- Zn2SeS [P-4m2]: r2SCAN single-axis rms displacement u_rms (Zn, 0 K) 0.048 Å, single-axis rms displacement u_rms (Se, 0 K) 0.041 Å, single-axis rms displacement u_rms (S, 0 K) 0.050 Å
- monoclinic Y5Nb2O12 [C2/m, #12]: r2SCAN single-axis rms displacement u_rms (Y, 0 K) 0.035 Å, single-axis rms displacement u_rms (Nb, 0 K) 0.034 Å, single-axis rms displacement u_rms (O, 0 K) 0.055 Å
- orthorhombic PrIn2Cl5 [Pnma, #62]: r2SCAN+rVV10 single-axis rms displacement u_rms (Pr, 0 K) 0.040 Å, single-axis rms displacement u_rms (In, 0 K) 0.058 Å, single-axis rms displacement u_rms (Cl, 0 K) 0.065 Å
- rhombohedral Ba3SrBiO6 [R-3, #148]: r2SCAN single-axis rms displacement u_rms (Ba, 0 K) 0.038 Å, single-axis rms displacement u_rms (Sr, 0 K) 0.041 Å, single-axis rms displacement u_rms (Bi, 0 K) 0.030 Å, single-axis rms displacement u_rms (O, 0 K) 0.068 Å
- orthorhombic TbNi4Si [Cmmm, #65]: r2SCAN single-axis rms displacement u_rms (Tb, 0 K) 0.033 Å, single-axis rms displacement u_rms (Ni, 0 K) 0.041 Å, single-axis rms displacement u_rms (Si, 0 K) 0.047 Å
- orthorhombic AgInTeSe [I2_12_12_1, #24]: r2SCAN+rVV10 single-axis rms displacement u_rms (Ag, 0 K) 0.057 Å, single-axis rms displacement u_rms (In, 0 K) 0.045 Å, single-axis rms displacement u_rms (Te, 0 K) 0.044 Å, single-axis rms displacement u_rms (Se, 0 K) 0.048 Å
- CuAl [Pmma]: r2SCAN single-axis rms displacement u_rms (Cu, 0 K) 0.045 Å, single-axis rms displacement u_rms (Al, 0 K) 0.051 Å
- trigonal NiGeSbO6 [P-31c, #163]: r2SCAN+U single-axis rms displacement u_rms (Ni, 0 K) 0.041 Å, single-axis rms displacement u_rms (Ge, 0 K) 0.035 Å, single-axis rms displacement u_rms (Sb, 0 K) 0.030 Å, single-axis rms displacement u_rms (O, 0 K) 0.053 Å